First-principles data

| Formula | Space group | Case | Method | Remark | Result | experiment |
|---|---|---|---|---|---|---|
| orthorhombic CuCrTiS$_4$ | Imma | (100) in-plane biaxial strain of +1%, no out-of-plane cell relaxation | r²SCAN | - | density of states within about 0.4 eV of the Fermi energy 0.158 states/eV per atom; spin polarization near E$_F$ 21.29 %; largest atomic spin magnetic moment 3.002 Bohr magnetons; elastic strain energy 2.231 meV/atom; half-trace of the in-plane stress tensor (compression negative) 2.205 GPa | - |
| rhombohedral Zr$_3$Si$_3$N$_8$ | R-3m | - | LAK | - | density of states within about 0.4 eV of the Fermi energy 0.037 states/eV per atom | - |
| monoclinic ReMo$_3$O$_{12}$ | Pm | - | GGA-PBE | - | density of states within about 0.4 eV of the Fermi energy 0.112 states/eV per atom | - |
| trigonal Ge$_2$Sn | P3m1 | - | PW91 | - | density of states within about 0.4 eV of the Fermi energy 0.147 states/eV per atom | - |
| orthorhombic BaFe$_2$S$_3$ | Cmcm | - | GGA-PBEsol | - | density of states within about 0.4 eV of the Fermi energy 0.639 states/eV per atom | - |
| monoclinic ordered W$_{0.75}$Mo$_{0.25}$Te$_2$ | Pm | under uniaxial strain of +2.25% in the [001] direction | PBE+D3(BJ) | - | density of states within about 0.4 eV of the Fermi energy 0.302 states/eV per atom; elastic strain energy 1.241 meV/atom; stress along the uniaxial loading direction (positive for tension) 0.572 GPa | - |
| monoclinic Co$_2$Ni$_5$Al$_7$ | P2/m | (010) in-plane biaxial strain of +2.4%, no out-of-plane cell relaxation | LDA | - | density of states within about 0.4 eV of the Fermi energy 0.508 states/eV per atom; elastic strain energy 15.29 meV/atom; half-trace of the in-plane stress tensor (compression negative) 8.815 GPa | - |
| monoclinic HfNbTi$_2$O$_8$ | Cm | (100) in-plane biaxial strain of +1.6%, no out-of-plane cell relaxation | GGA-PBEsol | doubtful | density of states within about 0.4 eV of the Fermi energy 0.299 states/eV per atom | - |
| trigonal TaNb$_5$CN$_5$ | P3m1 | - | GGA-PBEsol | - | density of states within about 0.4 eV of the Fermi energy 0.439 states/eV per atom | - |
| monoclinic WTi$_2$SnS$_8$ | C2/m | - | GGA-PBE | - | density of states within about 0.4 eV of the Fermi energy 0.385 states/eV per atom; shear modulus (VRH average) 25.90 GPa; aggregate Young's modulus Y (VRH) 63.00 GPa | - |
| Au6SbAsO8 | P23 | on the lattice of Ag6SbAsO8 | r²SCAN | - | density of states within about 0.4 eV of the Fermi energy 0.483 states/eV per atom | - |
| ZrNbRu2Si2 | Pm | at 2 GPa | r²SCAN | - | density of states within about 0.4 eV of the Fermi energy 0.565 states/eV per atom | - |
| orthorhombic Ca$_3$Ga$_8$ | Immm | - | rev-vdW-DF2 | - | density of states within about 0.4 eV of the Fermi energy 0.350 states/eV per atom | - |
| orthorhombic CrFePtPd | Pmm2 | +2.25% shear, axes [001] and [010] | GGA-PBEsol | - | density of states within about 0.4 eV of the Fermi energy 0.951 states/eV per atom; largest atomic spin magnetic moment 2.813 Bohr magnetons; elastic strain energy 2.995 meV/atom; stress in shear 3.160 GPa | - |
| Fe | I4/mmm | +1.6% uniaxial strain along [100] | r²SCAN | - | density of states within about 0.4 eV of the Fermi energy 1.144 states/eV per atom; largest atomic spin magnetic moment 2.539 Bohr magnetons; elastic strain energy 3.199 meV/atom; stress along the uniaxial loading direction (positive for tension) 6.144 GPa | unstrained Fe (γ, Fm-3m): ordered moment = 0.7 μB (for Fe, neutron diffraction) |
| Ta3Nb3As2P4 | Cm | -3% biaxial strain in the (001) plane | GGA-PBE | - | density of states within about 0.4 eV of the Fermi energy 0.212 states/eV per atom; elastic strain energy 28.37 meV/atom; half-trace of the in-plane stress tensor (compression negative) -9.426 GPa | - |